DFT results

r2SCAN predicts that Ba2YbBiO6 (R-3) (remark: the magnetic order is undecided) has a largest atomic magnetic moment of 0.93 μB, a volume magnetization μ0M of 0.00 T and an energy advantage of parallel spin alignment over the best alternative arrangement of -1 meV per magnetic atom. r2SCAN predicts that Co₄Be (P3̄m1, no. 164) has a largest atomic magnetic moment of 1.89 μB, a volume magnetization μ0M of 0.00 T, an absolute spin polarisation at the Fermi level of 0.0 % and an energy advantage of parallel spin alignment over the best alternative arrangement of -28 meV per magnetic atom. PBE predicts that U₃Sb₂N₂ (I4/mmm, no. 139) has a largest atomic magnetic moment of 2.56 μB, a volume magnetization μ0M of 0.48 T, an absolute spin polarisation at the Fermi level of 99 % and an energy advantage of parallel spin alignment over the best alternative arrangement of 56 meV per magnetic atom. r2SCAN predicts that MnO(SeO3) (P21/m) has a largest atomic magnetic moment of 2.35 μB, a volume magnetization μ0M of 0.00 T and an energy advantage of parallel spin alignment over the best alternative arrangement of -16 meV per magnetic atom. Experimentally, MnO(SeO3) (β, ZnSO4 type, Pnma) has an ordered moment of 4.95 μB (for Mn, 5 K, neutron diffraction). r2SCAN+U+rVV10 predicts that Rb₂FeI₄ (P2₁, no. 4) has a largest atomic magnetic moment of 3.58 μB, a volume magnetization μ0M of 0.00 T and an energy advantage of parallel spin alignment over the best alternative arrangement of -1 meV per magnetic atom. r2SCAN gives EuOs₂As₂ (I4/mmm, no. 139) a largest atomic magnetic moment of 6.83 μB, a volume magnetization μ0M of 0.83 T, an absolute spin polarisation at the Fermi level of 36 % and an energy advantage of parallel spin alignment over the best alternative arrangement of 11 meV per magnetic atom. r2SCAN gives NaCr₂O₄ (Fd3̄m, no. 227) a largest atomic magnetic moment of 2.16 μB, a volume magnetization μ0M of 0.76 T and an absolute spin polarisation at the Fermi level of 100 %. r2SCAN predicts that FeInS₃ (Cmcm, no. 63) has a largest atomic magnetic moment of 3.38 μB, a volume magnetization μ0M of 0.00 T and an energy advantage of parallel spin alignment over the best alternative arrangement of -349.1 meV per magnetic atom. r2SCAN predicts that PbCu₂Mn₂Fe₂S₇ (C2, no. 5) has a largest atomic magnetic moment of 4.03 μB, a volume magnetization μ0M of 0.00 T and an energy advantage of parallel spin alignment over the best alternative arrangement of -288 meV per magnetic atom. r2SCAN gives MnNi₃CuZn (C2, no. 5) a largest atomic magnetic moment of 3.63 μB, a volume magnetization μ0M of 0.89 T, an absolute spin polarisation at the Fermi level of 38 % and an energy advantage of parallel spin alignment over the best alternative arrangement of 30 meV per magnetic atom. r2SCAN predicts that VPS (Pmn2₁, no. 31) has a largest atomic magnetic moment of 1.75 μB, a volume magnetization μ0M of 0.00 T, an absolute spin polarisation at the Fermi level of 0.0 % and an energy advantage of parallel spin alignment over the best alternative arrangement of -4 meV per magnetic atom. r2SCAN+U+rVV10 predicts that hexagonal perovskite RbNiCl₃ has a largest atomic magnetic moment of 1.67 μB, a volume magnetization μ0M of 0.00 T and an energy advantage of parallel spin alignment over the best alternative arrangement of -7 meV per magnetic atom. When it is measured, the ordered moment is 1.5 μB (hexagonal, for Ni, 4.2 K). r2SCAN+U gives CoPdF₆ (R3̄, no. 148) a largest atomic magnetic moment of 2.64 μB, a volume magnetization μ0M of 0.36 T and an energy advantage of parallel spin alignment over the best alternative arrangement of 1 meV per magnetic atom. r2SCAN predicts that GeV2O6 (Pnnm) has a largest atomic magnetic moment of 0.72 μB, a volume magnetization μ0M of 0.00 T and an energy advantage of parallel spin alignment over the best alternative arrangement of -9.5 meV per magnetic atom. r2SCAN+U predicts that La₂YMn₃O₉ (Pnma, no. 62) (remark: the magnetic order is undecided) has a largest atomic magnetic moment of 3.36 μB and a volume magnetization μ0M of 0.77 T. r2SCAN+rVV10 predicts that MoBr₂F (Pmmn, no. 59) has a largest atomic magnetic moment of 1.09 μB and a volume magnetization μ0M of 0.24 T.